Computed values

Crystal; Symmetry; System; Theory; Remark; Result; observed
W₃MoSi₈; No. 10; tantalum-on-tungsten substitution (site 1 of 2), 1/6 substitution; PBEsol; -; average DOS within approximately ±0.4 eV of the Fermi level 0.187 states/eV per atom; -
TaNbP₂; No. 7; -; LDA; doubtful: it includes the strain energy of another functional's geometry; energy of mixing ΔE_mix (reference states: NbP and TaP, both in space group I41md) -1.519 meV atom⁻¹; -
KHg2; Imma; (110) surface, 4.3 Å film; PBEsol; -; calculated band gap E_g 0.00 eV; bulk KHg2 (Imma): band gap 0 eV (a metal, no gap)
scandium aluminate; No. 161; (11-20) face, d_slab = 10.1 Å; PBE; -; electron affinity 2.73 eV; -
GaInAlN₃; No. 12; (100) face, d_slab = 15.0 Å; LDA; -; electron affinity 6.81 eV; -
TaNbAsP; No. 44; (010) face, d_slab = 6.8 Å; r2SCAN+rVV10; -; vacuum work function 4.87 eV; -
hafnium oxide; No. 61; (001) face, d_slab = 15.1 Å; PBEsol; -; "mean distance to the closest neighbouring atom 2.058 angstrom; geometric slab thickness excluding atomic radii 14.37 angstrom; shortest interatomic distance 1.954 angstrom"; -
Hf₂NbZr₂N₅; No. 12; -; PBE; -; average DOS within approximately ±0.4 eV of the Fermi level 0.324 states/eV per atom; -
TiWTe₈; No. 89; (100) face, d_slab = 12.9 Å; PBEsol; -; vacuum work function 4.76 eV; -
HZO; No. 88; neutral interstitial lithium, 24-atom supercell, referenced to the pure elements; PBEsol; -; E_form 1.73 eV; -
WMo; No. 65; (010) face, d_slab = 11.1 Å; LDA; doubtful: it includes the strain energy of another functional's geometry; surface energy γ 3.42 J m-2; -
AgCu₂Sn; No. 63; (001) face, d_slab = 11.0 Å; LDA; -; vacuum work function 4.82 eV; -
trigonal lithium niobate; -; (11-20) face, d_slab = 10.4 Å; PBE; -; "mean distance to the closest neighbouring atom 1.882 angstrom; geometric slab thickness excluding atomic radii 9.788 angstrom; shortest interatomic distance 1.775 angstrom"; -
LaB5P; P4mm; -; PBE; -; average DOS within approximately ±0.2 eV of the Fermi level 0.280 states/eV per atom; -
RuRhGa₂; No. 225; (110) face, d_slab = 10.6 Å; WC; -; vacuum work function 4.81 eV; -
MgCdZn₂O₄; No. 156; (11-20) face, d_slab = 6.6 Å; PBE+D3; -; electron affinity 4.02 eV; -
LaRhSi₃; No. 107; (100) face, d_slab = 10.6 Å; PBEsol; -; average DOS within approximately ±0.2 eV of the Fermi level 0.368 states/eV per atom; -
CeZnSbO; No. 129; (100) face, d_slab = 6.1 Å; PBEsol; -; vacuum work function 3.03 eV; -
BaSnZr2O6; Pmm2; -; HSE06@PBE; -; "calculated max. energy gap near E_F 4.155 eV; calculated E_LUMO − E_HOMO 4.155 eV"; -
FeB-type TiSi; Pnma; (010) surface, 5.4 Å film; PBEsol; -; "mean distance to the closest neighbouring atom 2.431 angstrom; geometric slab thickness excluding atomic radii 3.857 angstrom; shortest interatomic distance 2.361 angstrom"; -
2H-silicon carbide; No. 186; (11-20) face, H-capped slab of thickness 6.2 Å; PBE; -; "distance between the slab's top and bottom atomic planes, not counting H 4.603 angstrom; shortest distance between non-H atoms 1.876 angstrom"; -
PTaC₂; No. 156; -; LDA; -; average DOS within approximately ±0.2 eV of the Fermi level 0.262 states/eV per atom; -
Au₂WS₄; No. 111; atomically thin sheet, 3L; PBE; -; electron affinity 4.15 eV; -
Al2Se3; Cc; neutral Se vacancy (site 3 of 3), 30-atom cell; HSE06@PBE; -; "calculated max. energy gap near E_F 2.938 eV; calculated E_LUMO − E_HOMO 2.938 eV"; undoped Al2Se3 (α, monoclinic, Cc): band gap 3.1 eV